Calculated properties

Formula  Symmetry  Case  Functional  Result
CaPbSn2Te2S2  Imma, orthorhombic  -  MACE-MPA-0 (machine-learned potential)  Voigt–Reuss–Hill shear modulus 21.65 GPa; polycrystalline Young's modulus (Hill) 55.70 GPa; highest Γ-point phonon frequency of the simulation cell 195.0 1/cm; isotropic Poisson ratio (VRH) 0.286; longitudinal acoustic velocity (polycrystalline average) 3.611 km s⁻¹; transverse elastic wave velocity in the polycrystal 1.976 km s⁻¹
Ba2SiSSe3  P21/m, monoclinic  P_Se (site 1 of 2), x_P = 4.17%  HSE03  calculated widest gap in the density of states around EF 1.938 eV; calculated energy gap between occupied and unoccupied states 1.070 eV; total spin magnetic moment of the cell 1 Bohr magnetons; largest atomic spin magnetic moment 0.404 Bohr magnetons